Compound & Symmetry & Case & Method & Remark & Result \\
\hline
wurtzite GaN & P63mc & Cd on Ga's site next to a vacancy of N, charge +1, spin 1/2, about Cs symmetry, nucleus: Ga with 3 N at 1.89 Å, 3.24 Å from the atom with the most spin & r2SCAN on HSE06 geometries & this charge is never the stable one & e²qQ/h for ⁶⁹Ga 88.5 MHz; Voronoi spin population of the atom 0.102 electrons \\
beta-Ga$_2$O$_3$ & C2/m & gallium-site cadmium, charge +1, spin 1, on the Ga site with 6 O at a mean 2.00 Å, about Cs symmetry, nucleus: Ga with 4 O at 1.82 to 1.89 Å, 3.33 Å from the atom with the most spin & HSE06 & - & e²qQ/h for ⁶⁹Ga 22.0 MHz; η$_Q$ 0.14; Voronoi spin population of the atom -0.002 electrons; spin-up minus spin-down s occupation in the atom's PAW sphere -0.002 electrons; spin-up minus spin-down p occupation in the atom's PAW sphere -0.003 electrons; d contribution to the site's PAW-sphere spin magnetisation 0.002 electrons \\